Calculated properties

Task: estimate the r2SCAN+rVV10 result for CaPS2Br (C2/m) (remark: doubtful: it includes the strain energy of another functional's geometry).
Answer: E_f -1.20 eV atom⁻¹

Q: What does GGA-PBEsol give for Al5NbPtTi (Pmm2, no. 25)?
A: The E_f is -0.53 eV atom⁻¹.